formula & theory & incompressibility [GPa] \\
\hline
vacancy-ordered double perovskite rubidium hexachlorostannate & PBEsol & 13 \\